F12 Pb1 Pt2 Sr1 (#166)
functional: PBEsol
remark: doubtful
electron effective mass m*: 1.32 m0

Ir5 Mo1 Ti4(110) slab (#123), 4.0 Å film
functional: PBEsol
remark: doubtful
average DOS within approximately ±0.2 eV of the Fermi level: 0.902 states/eV per atom

K4HClBr2 (P2/m)
functional: r2SCAN+D3(BJ)
calculated width of the largest electronic gap close to E<sub>F</sub>: 4.429 eV
calculated HOMO-LUMO gap: 4.429 eV

Pb4S3Te (Cm), neutral H interstitial, 32-atom cell, from the pure elements
functional: HSE06
remark: doubtful: it includes the strain energy of another functional's geometry
E<sub>form</sub>: 1.10 eV

Ga3 Ni1 Sr1 (#107), neutral B interstitial defect (B<sub>i</sub>), 25-atom cell
functional: PBEsol
average DOS within approximately ±0.4 eV of the Fermi level: 0.432 states/eV per atom

Mo1 Nb5(110) slab (#123), 4.6 Å film
functional: SOGGA
remark: doubtful
average DOS within approximately ±0.2 eV of the Fermi level: 1.241 states/eV per atom

L10 NiPt (P4/mmm), Co substituting for Ni, 1 in 16
functional: r2SCAN
average DOS within approximately ±0.4 eV of the Fermi level: 1.014 states/eV per atom
spin polarization P close to the Fermi level: -60.01 %
net magnetic moment of the simulation cell (spin only): 22.24 Bohr magnetons
largest single-site spin moment (m<sub>max</sub>): 2.232 Bohr magnetons

Co2Ni2Si3Ge5 (Cm), neutral Ge vacancy (next to 2 Co, 2 Ge, 2 Ni and 5 Si), 36-atom cell, from the pure elements
functional: BEEF-vdW
remark: doubtful: it includes the strain energy of another functional's geometry
E<sub>form</sub>: 1.17 eV

I1 Np1 O1 (#129), free-standing 2D crystal, 3 layers
functional: rVV10+SOC
remark: doubtful
average DOS within approximately ±0.2 eV of the Fermi level: 1.253 states/eV per atom

ordered Ga<sub>0.875</sub>Al<sub>0.125</sub>As<sub>0.875</sub>Sb<sub>0.125</sub> (#160), neutral Al self-interstitial (Al<sub>i</sub>), 48-atom cell, from the pure elements
functional: HSE06
remark: doubtful: it includes the strain energy of another functional's geometry
E<sub>form</sub>: 2.59 eV

Mg2Si (Fm-3m)
functional: r2SCAN
length of lattice vector a: 6.328 Å
density: 2.010 g/cm^3
average nearest-neighbor distance ⟨d<sub>NN</sub>⟩: 2.740 Å
minimum distance between any two atoms: 2.740 Å
experiment: a = 6.39 Å (β, cubic, precipitate phase in Al-Mg-Si alloys), density 1.95 g/cm³ (fluorite, calculated from lattice constant)

InNbO4 (P2/c), Se substituting for In, 1 in 4
functional: AK13
remark: doubtful
calculated width of the largest electronic gap close to E<sub>F</sub>: 1.442 eV

Au1 In5 Pd6(001) slab (#71), 6.8 Å film
functional: PBEsol
surface energy: 0.98 J m-2

Ag1 O8 P2 Rh1 (#2), neutral P self-interstitial (P<sub>i</sub>), 36-atom cell
functional: r2SCAN
remark: doubtful
average DOS within approximately ±0.4 eV of the Fermi level: 0.286 states/eV per atom
spin polarization P close to the Fermi level: -24.47 %
net magnetic moment of the simulation cell (spin only): 0.964 Bohr magnetons
largest single-site spin moment (m<sub>max</sub>): 0.385 Bohr magnetons

Mo2 O6 V1 (#136), neutral Mo vacancy (Vac<sub>Mo</sub>), 36-atom cell
functional: GAM
average DOS within approximately ±0.4 eV of the Fermi level: 0.396 states/eV per atom
spin polarization P close to the Fermi level: 32.31 %
net magnetic moment of the simulation cell (spin only): 4.849 Bohr magnetons
largest single-site spin moment (m<sub>max</sub>): 1.503 Bohr magnetons

Ti2RuCoSi2 (Pmn21), (010) surface, 12.2 Å film
functional: HSE06
remark: doubtful: it includes the strain energy of another functional's geometry
surface energy: 2.87 J m-2

Ag4 Sc1 Y1 (#65), neutral Sc on the Ag site (ScAg) (next to 5 Ag, 3 Sc and 2 Y), 36-atom cell
functional: SG4
average DOS within approximately ±0.4 eV of the Fermi level: 0.558 states/eV per atom

C1 N4 Si2 (#7), substitutional Mg on the Si site (MgSi), 1 in 8
functional: r2SCAN
length of lattice vector a: 7.066 Å
b: 5.589 Å
cell parameter along the c axis: 4.974 Å
mean dopant-site bond length (CN = 4): 1.992 Å
relative change in mean atomic volume: 3.174 %

Mn1 Ni1 Se2(10-10) slab (#164), 6.3 Å film
functional: r2SCAN+rVV10
net magnetization: 1.47 Bohr magnetons per atom

SrMgAl3 (I-4m2), neutral Mg interstitial, 45-atom cell
functional: r2SCAN
greatest distance moved by any host atom: 0.876 Å

Ge1 P1 Ru2 Y1 (#107), substitutional Ni on the Ru site (NiRu), 1 in 10
functional: SG4
average DOS within approximately ±0.4 eV of the Fermi level: 0.421 states/eV per atom

Cu1 Ga1 Se3 Zn1 (#8)
functional: LDA
calculated E<sub>g</sub>: 0.00 eV

Hg2 O7 Sb2 (#227), neutral O vacancy (VO) (2-fold site), 44-atom cell
functional: r2SCAN0
calculated width of the largest electronic gap close to E<sub>F</sub>: 2.163 eV
calculated HOMO-LUMO gap: 2.163 eV

Ag1 Al1 In4 Te8 (#111), substitutional I on the Te site (ITe) (next to 1 Al and 2 In), 6.25% I
functional: TASK
calculated width of the largest electronic gap close to E<sub>F</sub>: 1.010 eV
calculated HOMO-LUMO gap: 0.000 eV